- chalcopyrite SnBeAs2: PET-OMAD-S (machine-learned potential) c44 46.87 GPa, Poisson's ratio (Voigt–Reuss–Hill average) 0.260, polycrystalline longitudinal sound velocity 4.609 km/s, polycrystalline shear wave velocity 2.627 km/s, ΘD (elastic) 310.6 K
- CuPtPS2 (No. 36): HISS (remark: doubtful) average electron effective mass 0.35 m₀
- Sn3TeS2Se3 (P3m1): r2SCAN (remark: doubtful: it includes the strain energy of another functional's geometry) ΔHf -0.37 eV per atom
- ZnSn2HgSe4 (No. 12): PBEsol (remark: without LO-TO splitting) highest optical phonon frequency at Γ 159 cm-1
- Mg3Sc2Os (P4/mmm): MACE-MPA-0 (machine-learned potential) lowest optical-branch frequency at the BZ center (negative for an imaginary mode) 82.84 cm-1
- IrMoV2 (No. 225): SG4 (remark: without LO-TO splitting) highest optical phonon frequency at Γ 231 cm-1
- L12 Ni3Mn (No. 221), -1.6% equibiaxial strain in (001): MACE-MPA-0 (machine-learned potential) (remark: without LO-TO splitting) highest optical phonon frequency at Γ 275 cm-1
- HfTa3Rh4 (Cm), +0.8% biaxial strain in the (001) plane: PBEsol lattice parameter a 5.784 Å, b-axis length 9.169 Å, unit-cell parameter c 5.342 Å, calculated density 14.65 g/cc, average distance from each atom to its closest neighbor 2.612 Å, minimum first-shell coordination distance d_min of Rh 2.596 Å
- NiAs-type aluminum phosphide, at 2 GPa: r2SCAN+rVV10 computed VBM–CBM gap 0.00 eV [measured: AlP (zincblende, F-43m) at ambient pressure: band gap = 2.42 eV (300 K, indirect)]
- TiNbZn2 (P4/mmm), +2% uniaxial strain along [100], other dimensions held: HSE12 computed VBM–CBM gap 0.00 eV
- SbGa3P3As (No. 160): r2SCAN+SOC computed VBM–CBM gap 0.00 eV
- MoTi2B2 (No. 127): r2SCAN+SOC ΔHf -0.73 eV per atom